Calculated properties

Calculations on TaNb₂Pt₃Al₆ in No. 65 with PET-OMat-S (machine-learned potential) yield an E_form of -0.62 eV per atom.
Calculations on YScInN₃ in No. 107 with PET-OMat-S (machine-learned potential) yield an E_form of -1.11 eV per atom.